HSE06 on r²SCAN+rVV10 geometries gives the (100) 180° domain wall in orthorhombic Pca21 ZrO2 (with the tetragonal pattern reversed and the polar layers in register, at -3% biaxial strain across the polar axis) (remark: not checked against measurements) a computed band gap (of a single domain, on the supercell's k-mesh) of 5.42 eV, a computed band gap (with the walls, on the supercell's k-mesh) of 5.29 eV, a valence band edge relative to a single domain's of 0.06 eV and a conduction band edge relative to a single domain's of -0.07 eV.
r²SCAN+rVV10 predicts that tetragonal (P42/nmc) ZrO2 with Er on 6.25% of the cation sites and compensating vacancies on 1.56% of the O sites (clamped to the polar phase's (111) plane at 0% biaxial strain, in its own lowest orientation, one quasi-random Zr30Er2O63 cell) (remark: not checked against measurements) has a mean optical permittivity of 5.03.
ωB97M-V//ωB97X-D3(BJ) predicts that gaseous allyl (name: allyl radical) (remark: not checked against measurements) has a vertical ionization energy of 8.00 eV, a vertical electron affinity of 0.35 eV and an anion vertical detachment energy of 0.48 eV.
r²SCAN+rVV10 on rescaled rev-vdW-DF2 geometries gives Pt in place of one Co atom 4.1 Å below the Al/Co-terminated CoAl(110) surface (remark: the same calculation in rev-vdW-DF2 missed its lab check on pure metals; the slab may have a lower magnetic state) a substitution energy (Pt taken from solid Pt, Co returned to ferromagnetic solid Co) of -0.73 eV.
transition-state theory on rev-vdW-DF2//r²SCAN+rVV10 gives the etch step (*Ge)2GeF2 + HF(g) → (*Ge)GeF3 + *GeH (HF breaking the Ge-Ge back bond; once the site has reacted with 1 F2) on Ge(100)-(2×1), with one F on each dimer atom (1.28 nm² cell) (remark: r2SCAN+rVV10 missed its lab check on barriers) a log10 of the rate of crossing the barrier in s⁻¹ (from the gas at 1 Torr, per free site, 25 °C) of -14.3, a log10 of the rate of crossing the barrier in s⁻¹ (from the gas at 1 Torr, per free site, 250 °C) of -6.7, a log10 of the rate of crossing the barrier in s⁻¹ (from the gas at 1 Torr, per free site, 600 °C) of -2.5, a log10 of the rate constant of crossing the barrier in s⁻¹ (from the adsorbed state, 25 °C) of -11.5, a log10 of the rate constant of crossing the barrier in s⁻¹ (from the adsorbed state, 250 °C) of -0.9 and a log10 of the rate constant of crossing the barrier in s⁻¹ (from the adsorbed state, 600 °C) of 4.8.
r²SCAN ΔSCF on r²SCAN+rVV10 geometries gives a C atom (in CH3; bonded to 3 H, and to 3 Mo of the surface; one of 2 alike) of reacted InMe3 (split into CH3In (on Mo) and 2 × CH3 (on Mo)) on uncovered (110) face of molybdenum (adsorbed at a surface density of 0.89 × 10¹⁴ per cm²) (remark: its lab check passed, but had no case like this; other products may be lower) a core-level C 1s binding energy (from the Fermi level, calibrated to one measured line) of 284.20 eV.
DD-RSH-CAM predicts that a silver-on-silicon substitution in alpha-silicon nitride (substitutional on Wyckoff letter c (multiplicity 6), nitrogen coordination number 4, mean neighbour distance 1.74 Å) has a distance from the Ag atom to its nearest neighbour, N (charge +1) of 1.91 Å, a displacement of the Ag atom from the lattice site (charge +1) of 0.36 Å, a distance from the Ag atom to its nearest neighbour, N (charge 0) of 2.00 Å, a displacement of the Ag atom from the lattice site (charge 0) of 0.17 Å, a distance from the Ag atom to its nearest neighbour, N (charge -1) of 2.03 Å and a displacement of the Ag atom from the lattice site (charge -1) of 0.21 Å.
LAK on r²SCAN geometries gives an O atom (bonded to 3 In and 1 Zn; 3.29 Å from the defect) at interstitial H (charge +1; as a hydroxyl; nearest metals In at 2.6 Å, In at 2.6 Å, Ga at 2.7 Å, In at 3.1 Å and Zn at 3.2 Å) in amorphous In-Ga-Zn oxide (In:Ga:Zn = 10:1:1) (remark: such values missed their lab check; a learned potential made the glass; the sign means little, as η is near 1) a quadrupole coupling C_Q of ¹⁷O of 1.70 MHz.
HSE06 on r²SCAN geometries predicts that an O atom (bonded to 3 Ga; 2.75 Å from the defect) at interstitial H (charge -1; as a hydroxyl; nearest metals Ga at 2.4 Å, Zn at 2.4 Å, Ga at 2.7 Å, Ga at 2.9 Å and Ga at 2.9 Å) in amorphous gallium-zinc oxide (2:1 Ga:Zn) (remark: such values missed their lab check; a learned potential made the glass; metals trap two of the electrons, and in HSE06 such forms are almost never as stable as charge +1; includes a lasting rearrangement of the glass) has a quadrupole coupling C_Q of ¹⁷O of 4.98 MHz.
PBEsol gives Y-doped polar orthorhombic ZrO2 (Pca2₁) with Y on 6.25% of cation sites and charge-compensating vacancies on 1.56% of O sites (σ = 0, Zr30Y2O63 SQS (one configuration), monodomain, direction 1 = longest axis, direction 3 = +P defined from the fluorite structure) (remark: not checked against measurements) a piezoelectric constant d33 of -2.4 pm/V, a piezoelectric constant d31 of -1.1 pm/V, a piezoelectric constant d32 of -3.3 pm/V, a piezoelectric constant d15 of -2.5 pm/V, a piezoelectric constant d24 of 9.9 pm/V and a piezoelectric constant d33,f of a clamped film (along c) of -3.90 pm/V.
B2GP-PLYP-D3(BJ)//ωB97X-D3(BJ) predicts that gaseous BH2 (name: boron dihydride) (remark: not checked against measurements; a ground state's spin is unsure) has an adiabatic electron affinity of 0.14 eV and an anion vertical detachment energy of 0.13 eV.
HSE06 gives a carbon-on-aluminum substitution in alpha-aluminum oxide (+3 charge state, S = 1, near-C1 symmetry) a net spin on all the Al atoms of -0.04 electrons, a net spin on all the C atoms of 0.00 electrons and a net spin on all the O atoms of 2.04 electrons.
r²SCAN+rVV10 predicts that a zero-bias MIM junction of FE Hf0.5Zr0.5O2(111) (Pca2_1) with Ru(0001) on both sides (6 cation planes thick, ordered alloy, at -1% biaxial strain, hcp Ru strained to fit the film, abrupt single-domain model, polarization counted from cubic fluorite, at the interface that the polarization points toward) (remark: not checked against measurements) has an areal density of contacts from the film's O to the electrode's Ru of 6.8 per nm², a shortest length of contacts from the film's O to the electrode's Ru of 2.04 Å, a mean length of contacts from the film's O to the electrode's Ru of 2.10 Å, an areal density of contacts from the film's Zr to the electrode's Ru of 18.0 per nm², a shortest length of contacts from the film's Zr to the electrode's Ru of 2.95 Å and a mean length of contacts from the film's Zr to the electrode's Ru of 3.41 Å.
r²SCAN-D4/SMD//B3LYP-D4 predicts that the splitting of MoO2(OH)-OMoO2OH (model cluster for MoO3) at its Mo–O bond by aqueous HF with two etchant molecules taking part (alternative to the lowest reaction path found, bond from metal to entering group formed first, 3 extra explicit waters, c(etchant) = 1 mol/L, etchant fragments already together) (remark: this method missed its lab check; the metal has fewer neighbors than in many solids, so may react far more easily than its film; the metal may hold too few waters; ωB97M-V's barriers on metals are below measured ones; forms with a further bridge, which can be much lower, were left out) has a Gibbs energy barrier at 25 °C (largest rise from the reactants or any minimum reached first) of 26.7 kJ/mol.
HSE06 predicts that a vacancy on the aluminum sublattice next to hydrogen at an interstitial site in wurtzite aluminum nitride (space group P63mc, hexagonal) (charge -1, spin 1/2, about Cs symmetry, nucleus: N with 3 Al at 1.87 Å, with the most spin) has a net p spin on the atom (in its PAW sphere) of 0.492 electrons.
HSE06 predicts that Zr7P4 (space group C2/m, monoclinic) (r2SCAN-optimized geometry with lattice parameters b < c < a) has a mean Fermi velocity of 3.23 ×10⁵ m/s.
r²SCAN+rVV10 predicts that isolated Ni atom on substrate-free 1T-TiS2 single layer with a cross-layer S vacancy pair on nearest-neighbour top and bottom sites (adsorbed state, 46-atom supercell of the sheet) has a work function (on the atom's side) of 5.39 eV.
harmonic transition-state theory on RPBE//rev-vdW-DF2 gives the reaction BHCl2* → BHCl* + Cl* on Ru(0001) a log10 of the forward rate constant in s⁻¹ (200 °C) of 11.8, a log10 of the forward rate constant in s⁻¹ (300 °C) of 12.0, a log10 of the forward rate constant in s⁻¹ (400 °C) of 12.1, a log10 of the backward rate constant in s⁻¹ (300 °C, per site at unit coverages) of 5.8 and a log10 of the reaction probability per collision from the gas (300 °C) of 0.0.
r²SCAN+rVV10 gives Rh_3 cluster on Si(100)-(2×1) with H on both dimer atoms, one apiece (lowest-energy motif found, surface reactions not excluded) (remark: an atom lies within the surface; it reacts with the surface, and a lower structure may well be missing) a shortest Rh-Rh distance within the cluster of 2.86 Å, a shortest distance to a surface H atom of 2.18 Å, a net Hirshfeld spin moment on the cluster of 0.4 μB and an adhesion energy against the free cluster frozen in this shape (positive if bound) of 12.97 eV.
PBEsol + Boltzmann transport with a constant mean free path gives Ti2Ag (space group I4/mmm) (r2SCAN structure) (remark: the same calculation in r2SCAN missed its lab check) an apparent carrier density from the size of the mean Hall coefficient at 295 K of 6.05 ×10²² cm⁻³ and a Hall mobility at 295 K per nm of mean free path of 0.745 cm²/(V s).
ωB97M-V//r²SCAN+rVV10 with a CCSD(T) cluster correction predicts that the reaction SnCl4(g) + H* → SnCl3* + HCl(g) (exchange with a surface group; the two bonds swap partners) at a surface Ge atom next to Si on H-covered Si(001)-2×1 (2.36 nm² cell) (remark: not checked against measurements) has an adsorption energy before reaction (negative if bound) of -0.46 eV, a reaction energy (from the separated reactants to the separated products) of -0.60 eV, a reaction energy (from the separated reactants to the adsorbed products, before desorption) of -0.84 eV and a desorption energy of the gaseous product of 0.24 eV.
ωB97M-V//ωB97X-D3(BJ) predicts that the gas-phase dissociation SnF4(CO)⁺ (in loosely held pieces) → SnF4⁺ + CO (remark: not checked against measurements; DFT may falsely share the charge between the ion's pieces) has a dissociation energy at 0 K of 1.90 eV.
rev-vdW-DF2 predicts that Br atom transfer from adsorbed MoOBr3 to the Si-terminated Mo3Si(110) surface, leaving MoOBr2* (remark: this method puts whole depositions too far uphill) has a reaction energy (each species adsorbed separately) of -0.24 eV.
rev-vdW-DF2 predicts that CH3CHC(O)CHCHCHCH* + O* -> CH3CHC(O)CHCHCHC* + OH* on Rh (111) (remark: this method missed its lab check) has an activation barrier from the separately adsorbed reactants of 1.28 eV.
optB88-vdW//rev-vdW-DF2 predicts that Cp adsorbed on Al-terminated Al3Ta(110) (remark: the same calculation in rev-vdW-DF2 missed its lab check) has a formation energy (against CH4(g) and H2(g)) of 4.84 eV.
r2SCAN predicts that H segregated to the coincidence interface between Ir(111) and Ti(0001) (Γ = 1/1.02 atoms/nm², 16:13 interface supercell, twisted by 13.9°, Ti lattice strained 2.7% and 2.7%) (remark: not checked against measurements; an idealized interface, with no sites tried inside the Ti; the interface's composition is only metastable; a lower structure may exist) has a segregation energy from an interstitial site in bulk Ir (negative if bound) (most stable site) of -1.90 eV.
PBE0-D3(BJ)//ωB97X-D3(BJ) gives the gas-phase ion-pair dissociation e⁻ + Mo(O)H2 → MoH2⁺ (rearranged) + O⁻ + e⁻ (remark: not checked against measurements) a thermochemical threshold energy at 0 K of 11.91 eV.
RPBE//r²SCAN+rVV10 gives the reaction Mo(cht)(CO)3 → MoC10H8O3* (in which its C bonds to the surface's N; Mo(cht)(CO)3 = tricarbonyl(cycloheptatriene)molybdenum) on bare TiN(100) (1.16 nm² cell) (remark: r2SCAN+rVV10 missed its lab check on barriers) a transition-state energy (relative to the separated reactants) of 1.33 eV.
HSE06 predicts that a nitrogen-on-carbon substitution next to oxygen at an interstitial site in 4H-silicon carbide (4H polytype, charge 0, spin 1/2, on the quasi-cubic site of C, about Cs symmetry, nucleus: O with 1 C at 1.41 Å and 2 Si at 1.62 to 2.07 Å, part of the defect, 1.62 Å from the atom with the most spin) (remark: this charge is never the stable one) has a principal ¹⁷O hyperfine value (smallest in size) of -15.4 MHz, a principal ¹⁷O hyperfine value (middle in size) of -15.9 MHz, a principal ¹⁷O hyperfine value (largest in size) of -16.3 MHz and a core-polarization part of the isotropic ¹⁷O hyperfine coupling of -0.31 MHz.
r2SCAN gives a single N-for-O substitution in an amorphous oxide with cation composition In:Ga:Zn = 3:1:1 (charge +1, as N bonded to an O, with O bonded to Zn at 2.06 Å, In at 2.19 Å, and N bonded to Ga at 1.91 Å, Ga at 1.95 Å, In at 2.38 Å) (remark: a learned potential made the glass) a O-N bond length of 1.524 Å, a highest harmonic wavenumber of the defect's atoms, with the host held of 766 cm-1, a Bader charge of that O of -0.88 e and a Bader charge of that N of -0.91 e.
LAK gives Ba2Cu3P4 (space group Ibam, orthorhombic) (r2SCAN cell and atomic positions, with b > a > c) a ballistic conductance per area (across the (111) plane) of 0.263 ×10¹⁵ S/m².
r²SCAN+rVV10 on rescaled PBEsol geometries predicts that the surface step with line direction [001] on the (110) plane of tantalum metal (space group Im-3m, cubic) (no reconstruction, monolayer-high) (remark: this method missed its lab check) has a step formation energy per length (extrapolated to an isolated step from terraces 4.6 to 13.9 Å wide) of 137.1 meV/Å.